First-principles data

crystal	space group	theory	remark	heat of formation [eV per atom]
SrAuAl	Pnma, orthorhombic	rMS-RPBEl	doubtful: it includes the strain energy of another functional's geometry	-0.61